DFT results

Compound; System; Method; Remark; Result
pristine Mo(110); "reaction [C12H28NSi]* + MoO2Cl2 → Cl* + [C12H28NSi]MoO2Cl* at a full inhibitor layer of (dimethylamino)dimethyl(octyl)silane (bound by SiMe2(nOct)(NMe2) → SiC12H28N* + ½ H2; 2.6 per nm²), 1.54 nm² cell"; rev-vdW-DF2//r2SCAN+rVV10; not checked against measurements; ΔE, separated reactants → adsorbed products -0.42 eV
NH/TiN(111) (1 ML, adsorbed at the next-layer N sites); reaction N-H* + HfCp(NMe2)3 → N-Hf(C5H5)(NMe2)2* + HNMe2 (HfCp(NMe2)3 = (cyclopentadienyl)tris(dimethylamido)hafnium), 0.93 nm² cell; optB88-vdW//r2SCAN+rVV10; not checked against measurements; reaction energy from the separated reactants to the separated products -0.48 eV
bare Ru(0001); "reaction Ru(tmm)(CO)3 → Ru(tmm)(CO)2* + CO* (Ru(tmm)(CO)3 = tricarbonyl(trimethylenemethane)ruthenium) at a full inhibitor layer of butyltrihydroxysilane (bound by Si(nBu)(OH)3 → SiC4H11O3* + ½ H2; 5.1 per nm²), less one molecule per cell,, 1.57 nm² cell"; r2SCAN+rVV10; "not checked against measurements; the reference layer relaxed to a lower form"; ΔE, separated reactants → adsorbed products -0.10 eV
amorphous WO3 with 4.1 OH per nm² (a model of tungsten's native oxide), carrying the product of O-H* + Ru(tmm)(CO)3 → O-Ru(CO)3(tmm·H)*; reaction Ru(CO)3(tmm·H)* + H2 → RuH(CO)3* + tmm·H2, 1.46 nm² cell; r2SCAN+rVV10; "not checked against measurements; one patch of a glass that a learned potential made"; "ΔE, separated reactants → adsorbed products -0.68 eV; reaction energy from the separated reactants to the separated products -0.14 eV; gaseous product desorption energy 0.54 eV"
(2×1)-reconstructed Si(100) with each dimer capped by one NH2 and one H (NH2 groups all on the same side of the row); "reaction Si-H* + MoCl5 → Si-Cl* + MoHCl4 at a full inhibitor layer of butanethiol (bound by BuSH + NH2* → C4H9S* + NH3; 3.4 per nm²), less one molecule per cell,, 1.18 nm² cell"; rev-vdW-DF2//r2SCAN+rVV10; not checked against measurements; "ΔE, separated reactants → adsorbed products -0.80 eV; reaction energy from the separated reactants to the separated products -0.14 eV"
a-MoO3 with 4.1 OH/nm² (Mo native oxide model); "reaction O-[C4H12NSi]* + Hf(NMe2)4 → O-Hf(NMe2)3* + [C4H12NSi]NMe2 (Hf(NMe2)4 = tetrakis(dimethylamido)hafnium) at a full inhibitor layer of bis(dimethylamino)dimethylsilane (bound by SiMe2(NMe2)2 + H* → SiC4H12N* + C2H7N; 2.0 per nm²), less one molecule per cell,, 1.46 nm² cell"; r2SCAN+rVV10; "not checked against measurements; may be too low, as electrons probably enter the slab's coarsely sampled conduction band; one patch of a glass that a learned potential made"; ΔE, separated reactants → adsorbed products -1.27 eV
amorphous SiO2 surface with an OH density of 4.1 nm⁻²; "reaction [C4H12NSi]* + Mo(MeCp)(CO)2(NO) → [C4H12NSi]Mo(MeCp)(CO)(NO)* + CO (Mo(MeCp)(CO)2(NO) = dicarbonyl(methylcyclopentadienyl)(nitrosyl)molybdenum) at a full inhibitor layer of bis(dimethylamino)dimethylsilane (bound by SiMe2(NMe2)2 + H* → SiC4H12N* + C2H7N; 2.1 per nm²), less one molecule per cell,, 1.45 nm² cell"; rev-vdW-DF2//r2SCAN+rVV10; "not checked against measurements; one patch of a glass that a learned potential made; the reference layer relaxed to a lower form; the slab has a lower form"; "ΔE, separated reactants → adsorbed products 1.10 eV; reaction energy from the separated reactants to the separated products 1.11 eV"
amorphous HfO2 with 6.7 F per nm²; reaction F* + HfCl4 → Cl* + HfFCl3, 1.19 nm² cell; HSE06-D3(BJ)//r2SCAN+rVV10; "not checked against measurements; one patch of a glass that a learned potential made; the slab has a lower form"; "ΔE, separated reactants → adsorbed products -1.92 eV; reaction energy from the separated reactants to the separated products 0.02 eV; gaseous product desorption energy 1.94 eV"
bare Cu(111); reaction SiMe2Cl2 → SiMe2Cl* + Cl* (SiMe2Cl2 = dichlorodimethylsilane), 0.88 nm² cell; optB88-vdW//r2SCAN+rVV10; not checked against measurements; ΔE, separated reactants → adsorbed products -0.72 eV
(0001)-oriented β-Si3N4 surface functionalized with chlorine at 6.0 atoms/nm² and NH at 6.0 groups/nm²; reaction N-H* + RuO4 → N-RuO3(OH)*, 1.50 nm² cell; rev-vdW-DF2//r2SCAN+rVV10; not checked against measurements; ΔE, separated reactants → adsorbed products 2.71 eV
(110) face of tungsten with a half monolayer of atomic oxygen adsorbed in threefold hollow positions (2×1 periodicity); "reaction HfCl4 → HfCl3* + Cl* at a full inhibitor layer of (dimethylamino)trimethylsilane (bound by SiMe3(NMe2) → SiC3H9* + C2H6N*; 1.2 per nm²), 1.70 nm² cell"; rev-vdW-DF2//r2SCAN+rVV10; not checked against measurements; ΔE, separated reactants → adsorbed products -1.16 eV
pristine Co(0001); "reaction [C5H7O2]* + CoCp(CO)2 → [C5H7O2]Co(C5H5)(CO)* + CO (CoCp(CO)2 = dicarbonyl(cyclopentadienyl)cobalt) at a full inhibitor layer of acetylacetone (enol) (bound by Hacac → C5H7O2* + ½ H2; 2.7 per nm²), 1.47 nm² cell"; rev-vdW-DF2//r2SCAN+rVV10; not checked against measurements; "ΔE, separated reactants → adsorbed products 1.62 eV; reaction energy from the separated reactants to the separated products 1.70 eV"
a-Si2N2O with NH2, OH and NH surface densities of 1.7, 3.4 and 3.4 nm⁻²; reaction O-H* + Mo(PhEt)2 → O-Mo(PhEt)(PhEt·H)* (Mo(PhEt)2 = bis(ethylbenzene)molybdenum), 1.18 nm² cell; optB88-vdW//r2SCAN+rVV10; "not checked against measurements; its edge-sharing tetrahedra may be unusually reactive; one patch of a glass that a learned potential made; the slab has a lower form"; ΔE, separated reactants → adsorbed products -0.51 eV
hydroxylated rutile-type SnO2(110) with 4.7 μ1-OH and 4.7 μ2-OH per nm²; reaction O-H* + Ru(dmbd)(CO)3 → O-Ru(CO)3(dmbd·H)* (Ru(dmbd)(CO)3 = tricarbonyl(2,3-dimethylbutadiene)ruthenium), 1.29 nm² cell; r2SCAN+rVV10; "not checked against measurements; other bonds change too; sensitive to the slab's thickness"; ΔE, separated reactants → adsorbed products -0.42 eV
wz-CoO(0001) with 5.7 bridging OH nm⁻², as a model of the native oxide on cobalt; reaction HfCp(NMe2)3 → Hf(C5H5)(NMe2)2* + NMe2* (HfCp(NMe2)3 = (cyclopentadienyl)tris(dimethylamido)hafnium), 1.40 nm² cell; rev-vdW-DF2//r2SCAN+rVV10; "not checked against measurements; this method nearly closes the oxide's gap"; ΔE, separated reactants → adsorbed products -1.70 eV
clean c-TaN(100), distorted; reaction Ru(EtCp)(NC4H4) → Ru(NC4H4)* + EtCp* (Ru(EtCp)(NC4H4) = (ethylcyclopentadienyl)(pyrrolyl)ruthenium), 1.54 nm² cell; optB88-vdW//r2SCAN+rVV10; "not checked against measurements; a structure isn't fully relaxed; its electronic state is in doubt; the ideal slab's distortion is peculiar to this cell"; energy of the adsorbed products relative to the separated reactants, with surface annealing -2.64 eV